DFT results

| Crystal | Space group | System | Functional | Remark | Result |
|---|---|---|---|---|---|
| Ti2HfMoC4 | C2/m | +1.5% biaxial strain in the (001) plane | optB86b-vdW | - | DOS within ~0.2 eV of EF 0.345 states/eV per atom |
| Hf₂NbB₆ | No. 191 | - | DFT (PBEsol) | - | DOS within ~0.2 eV of EF 0.203 states/eV per atom; G_VRH 234.8 GPa; Hill Young's modulus EH 549.4 GPa; stiffness matrix element C11 608.7 GPa; stiffness matrix element C12 88.10 GPa; stiffness matrix element C13 164.7 GPa |
| K₂Ga₂O₂TeS | No. 25 | - | r²SCAN+rVV10 | - | DOS within ~0.2 eV of EF 0.155 states/eV per atom |
| Ni₅GaP | No. 123 | - | r2SCAN meta-GGA | - | DOS within ~0.2 eV of EF 0.174 states/eV per atom; G_VRH 99.72 GPa; Hill Young's modulus EH 257.8 GPa; stiffness matrix element C11 314.4 GPa; stiffness matrix element C12 159.1 GPa; stiffness matrix element C13 149.7 GPa |
| Ba₂Pd₂Ag | No. 15 | - | PBEsol+SOC | - | DOS within ~0.2 eV of EF 0.448 states/eV per atom |
| Ni₃AuC | No. 221 | - | HSE06 hybrid DFT | - | DOS within ~0.2 eV of EF 0.226 states/eV per atom; degree of spin polarisation around EF 30.71 %; largest local spin magnetic moment μ_spin 0.325 μB |
| La₂Ru₃CoGa₄ | No. 115 | - | vdW-DF3-opt2 | - | DOS within ~0.2 eV of EF 0.503 states/eV per atom |
| Ti₄RuAlC₂ | No. 187 | - | MS1 | - | DOS within ~0.2 eV of EF 0.616 states/eV per atom |
| InGe | F-43m | - | DFT (PBEsol) | - | DOS within ~0.2 eV of EF 0.658 states/eV per atom; average electron speed at the Fermi level 7.096 10⁵ m/s; stiffness matrix element C11 43.60 GPa; stiffness matrix element C12 47.54 GPa; stiffness matrix element C44 -1.11 GPa |
| Zr4TaC3N2 | R-3m | - | vdW-DF-C09 | - | DOS within ~0.2 eV of EF 0.232 states/eV per atom |
| VGe₂ | No. 180 | - | MS2 | doubtful: the average over energy may be far from the value at the Fermi level itself, and can even change the other way | DOS within ~0.2 eV of EF 0.598 states/eV per atom |
| CdZn₂BiSb | No. 164 | -1.5% biaxial strain in the (0001) plane, other dimensions held | N12 | - | DOS within ~0.2 eV of EF 0.341 states/eV per atom; strain energy 4.653 meV/atom; avg. in-plane stress (+ = tension) -1.791 GPa |
| PdGeSi | No. 129 | - | SCAN | - | DOS within ~0.2 eV of EF 0.316 states/eV per atom |
| Fe₄CoAl₂ | No. 166 | on the lattice of Fe4CoGa2 | DFT (PBEsol) | - | DOS within ~0.2 eV of EF 0.906 states/eV per atom; degree of spin polarisation around EF -1.14 %; largest local spin magnetic moment μ_spin 2.089 μB; spin-orbit-induced magnetic anisotropy energy (positive for an easy axis) 0.084 meV/atom; magnetocrystalline anisotropy energy density (positive for an easy axis) 1.174 MJ/m³; orbital part of the moment on the most strongly magnetic element 0.045 μB |
| HfRh₄Ag₂Si | No. 123 | on the lattice of HfRh4Zn2Si | optB88-vdW | - | DOS within ~0.2 eV of EF 0.559 states/eV per atom |
| Sc₄CoCu₂Ga | No. 166 | +2.4% biaxial strain in the (10-10) plane, other dimensions held | SG4 | - | DOS within ~0.2 eV of EF 0.661 states/eV per atom |
| VMo₂S₄ | No. 12 | - | DFT (PBEsol) | - | DOS within ~0.2 eV of EF 0.569 states/eV per atom; degree of spin polarisation around EF -11.99 %; largest local spin magnetic moment μ_spin 1.112 μB |
| CoPt₃GeSi₃ | No. 6 | -1.6% biaxial strain in the (010) plane | DFT (PBEsol) | - | DOS within ~0.2 eV of EF 0.267 states/eV per atom; strain energy 5.751 meV/atom; avg. in-plane stress (+ = tension) -4.051 GPa |
| Rh3Pt4 | Immm | - | TM | - | DOS within ~0.2 eV of EF 1.791 states/eV per atom |
| Hf₅In₂N₃ | No. 166 | - | r2SCAN meta-GGA | - | DOS within ~0.2 eV of EF 0.325 states/eV per atom |
| Sr2CoCuP2 | P-6m2 | - | DFT (PBEsol) | - | DOS within ~0.2 eV of EF 0.647 states/eV per atom |
| ZrAgAl | No. 189 | - | DFT (PBEsol) | - | DOS within ~0.2 eV of EF 0.410 states/eV per atom; G_VRH 55.72 GPa; Hill Young's modulus EH 145.4 GPa; stiffness matrix element C11 186.3 GPa; stiffness matrix element C12 82.08 GPa; stiffness matrix element C13 102.0 GPa |
| ZrNi2Sb2 | I4/mmm | - | HSE06 hybrid DFT | - | DOS within ~0.2 eV of EF 0.359 states/eV per atom |
| Ta2WGe2 | P4/mbm | -1.5% biaxial strain in the (001) plane | WC | - | DOS within ~0.2 eV of EF 0.524 states/eV per atom |